Calculated properties

gaseous AlH2(NEtMe2) (name: (ethyldimethylamine)dihydridoaluminium) was studied in binary-encounter-Bethe (BEB) theory on G0W0 levels//ωB97X-D3(BJ) (remark: not checked against measurements), where its electron-impact total ionization cross section (TICS) at 50 eV equals 18.1 Å², its electron-impact total ionization cross section (TICS) at 70 eV equals 18.7 Å², its electron-impact total ionization cross section (TICS) at 100 eV equals 17.7 Å², its electron-impact total ionization cross section (TICS) at 200 eV equals 13.6 Å², its electron-impact total ionization cross section (TICS) at 500 eV equals 7.81 Å² and its electron-impact total ionization cross section (TICS) at 1000 eV equals 4.69 Å². Within binary-encounter-Bethe (BEB) theory on G0W0 levels//ωB97X-D3(BJ), gaseous Fe(O2CH) (name: (formato)iron) (remark: not checked against measurements; a ground state's spin is unsure) is found to have an electron-impact total ionization cross section (TICS) at 50 eV of 7.89 Å², an electron-impact total ionization cross section (TICS) at 70 eV of 8.62 Å², an electron-impact total ionization cross section (TICS) at 100 eV of 8.77 Å², an electron-impact total ionization cross section (TICS) at 200 eV of 7.64 Å², an electron-impact total ionization cross section (TICS) at 500 eV of 4.93 Å² and an electron-impact total ionization cross section (TICS) at 1000 eV of 3.13 Å². gaseous RuCpEt(CO) (name: carbonyl(cyclopentadienyl)(ethyl)ruthenium) was studied in binary-encounter-Bethe (BEB) theory on G0W0 levels//ωB97X-D3(BJ) (remark: not checked against measurements), where its electron-impact total ionization cross section (TICS) at 50 eV equals 27.0 Å², its electron-impact total ionization cross section (TICS) at 70 eV equals 28.4 Å², its electron-impact total ionization cross section (TICS) at 100 eV equals 27.7 Å², its electron-impact total ionization cross section (TICS) at 200 eV equals 22.1 Å², its electron-impact total ionization cross section (TICS) at 500 eV equals 13.0 Å² and its electron-impact total ionization cross section (TICS) at 1000 eV equals 7.91 Å². Within binary-encounter-Bethe (BEB) theory on G0W0 levels//ωB97X-D3(BJ), gaseous Cr(CO)4(CNMe) (name: tetracarbonyl(methyl isocyanide)chromium) (remark: not checked against measurements) is found to have an electron-impact total ionization cross section (TICS) at 50 eV of 21.5 Å², an electron-impact total ionization cross section (TICS) at 70 eV of 23.6 Å², an electron-impact total ionization cross section (TICS) at 100 eV of 23.9 Å², an electron-impact total ionization cross section (TICS) at 200 eV of 20.2 Å², an electron-impact total ionization cross section (TICS) at 500 eV of 12.5 Å² and an electron-impact total ionization cross section (TICS) at 1000 eV of 7.75 Å². gaseous Nb(NtBu)(NEt2)2 (name: (tert-butylimido)bis(diethylamido)niobium) was studied in binary-encounter-Bethe (BEB) theory on G0W0 levels//ωB97X-D3(BJ) (remark: not checked against measurements), where its electron-impact total ionization cross section (TICS) at 50 eV equals 47.8 Å², its electron-impact total ionization cross section (TICS) at 70 eV equals 50.1 Å², its electron-impact total ionization cross section (TICS) at 100 eV equals 48.4 Å², its electron-impact total ionization cross section (TICS) at 200 eV equals 38.0 Å², its electron-impact total ionization cross section (TICS) at 500 eV equals 22.1 Å² and its electron-impact total ionization cross section (TICS) at 1000 eV equals 13.3 Å². Within binary-encounter-Bethe (BEB) theory on G0W0 levels//ωB97X-D3(BJ), gaseous Sc(SH) (name: (sulfanyl)scandium) (remark: not checked against measurements; a ground state's spin is unsure; spin-contaminated) is found to have an electron-impact total ionization cross section (TICS) at 50 eV of 10.1 Å², an electron-impact total ionization cross section (TICS) at 70 eV of 9.89 Å², an electron-impact total ionization cross section (TICS) at 100 eV of 9.12 Å², an electron-impact total ionization cross section (TICS) at 200 eV of 6.76 Å², an electron-impact total ionization cross section (TICS) at 500 eV of 3.79 Å² and an electron-impact total ionization cross section (TICS) at 1000 eV of 2.26 Å². gaseous LaCp (name: (cyclopentadienyl)lanthanum) was studied in binary-encounter-Bethe (BEB) theory on G0W0 levels//ωB97X-D3(BJ) (remark: not checked against measurements; a ground state's spin is unsure; spin-contaminated), where its electron-impact total ionization cross section (TICS) at 50 eV equals 21.0 Å², its electron-impact total ionization cross section (TICS) at 70 eV equals 20.8 Å², its electron-impact total ionization cross section (TICS) at 100 eV equals 19.3 Å², its electron-impact total ionization cross section (TICS) at 200 eV equals 14.5 Å², its electron-impact total ionization cross section (TICS) at 500 eV equals 8.16 Å² and its electron-impact total ionization cross section (TICS) at 1000 eV equals 4.87 Å². Within binary-encounter-Bethe (BEB) theory on G0W0 levels//ωB97X-D3(BJ), gaseous GeMe2Et (name: ethyldimethylgermanium) (remark: not checked against measurements) is found to have an electron-impact total ionization cross section (TICS) at 50 eV of 16.4 Å², an electron-impact total ionization cross section (TICS) at 70 eV of 16.9 Å², an electron-impact total ionization cross section (TICS) at 100 eV of 16.0 Å², an electron-impact total ionization cross section (TICS) at 200 eV of 12.2 Å², an electron-impact total ionization cross section (TICS) at 500 eV of 6.96 Å² and an electron-impact total ionization cross section (TICS) at 1000 eV of 4.17 Å². gaseous AlH2(OH2) (name: aquadihydridoaluminium) was studied in binary-encounter-Bethe (BEB) theory on G0W0 levels//ωB97X-D3(BJ) (remark: not checked against measurements), where its electron-impact total ionization cross section (TICS) at 50 eV equals 7.26 Å², its electron-impact total ionization cross section (TICS) at 70 eV equals 7.21 Å², its electron-impact total ionization cross section (TICS) at 100 eV equals 6.69 Å², its electron-impact total ionization cross section (TICS) at 200 eV equals 5.01 Å², its electron-impact total ionization cross section (TICS) at 500 eV equals 2.84 Å² and its electron-impact total ionization cross section (TICS) at 1000 eV equals 1.70 Å². Within binary-encounter-Bethe (BEB) theory on G0W0 levels//ωB97X-D3(BJ), gaseous ZrCpCl2 (name: dichloro(cyclopentadienyl)zirconium) (remark: not checked against measurements) is found to have an electron-impact total ionization cross section (TICS) at 50 eV of 22.5 Å², an electron-impact total ionization cross section (TICS) at 70 eV of 23.4 Å², an electron-impact total ionization cross section (TICS) at 100 eV of 22.5 Å², an electron-impact total ionization cross section (TICS) at 200 eV of 17.5 Å², an electron-impact total ionization cross section (TICS) at 500 eV of 10.1 Å² and an electron-impact total ionization cross section (TICS) at 1000 eV of 6.07 Å². Within binary-encounter-Bethe (BEB) theory on G0W0 levels//ωB97X-D3(BJ), gaseous SnMe3 (name: trimethyltin) (remark: not checked against measurements) is found to have an electron-impact total ionization cross section (TICS) at 50 eV of 14.4 Å², an electron-impact total ionization cross section (TICS) at 70 eV of 14.6 Å², an electron-impact total ionization cross section (TICS) at 100 eV of 13.7 Å², an electron-impact total ionization cross section (TICS) at 200 eV of 10.4 Å², an electron-impact total ionization cross section (TICS) at 500 eV of 5.86 Å² and an electron-impact total ionization cross section (TICS) at 1000 eV of 3.50 Å². gaseous AlH(NH2) (name: amidohydridoaluminium) was studied in binary-encounter-Bethe (BEB) theory on G0W0 levels//ωB97X-D3(BJ) (remark: not checked against measurements), where its electron-impact total ionization cross section (TICS) at 50 eV equals 6.76 Å², its electron-impact total ionization cross section (TICS) at 70 eV equals 6.79 Å², its electron-impact total ionization cross section (TICS) at 100 eV equals 6.33 Å², its electron-impact total ionization cross section (TICS) at 200 eV equals 4.75 Å², its electron-impact total ionization cross section (TICS) at 500 eV equals 2.68 Å² and its electron-impact total ionization cross section (TICS) at 1000 eV equals 1.60 Å². Within binary-encounter-Bethe (BEB) theory on G0W0 levels//ωB97X-D3(BJ), gaseous Co(allyl)(CO)2 (name: (allyl)dicarbonylcobalt) (remark: not checked against measurements) is found to have an electron-impact total ionization cross section (TICS) at 50 eV of 16.6 Å², an electron-impact total ionization cross section (TICS) at 70 eV of 18.2 Å², an electron-impact total ionization cross section (TICS) at 100 eV of 18.4 Å², an electron-impact total ionization cross section (TICS) at 200 eV of 15.8 Å², an electron-impact total ionization cross section (TICS) at 500 eV of 10.0 Å² and an electron-impact total ionization cross section (TICS) at 1000 eV of 6.29 Å².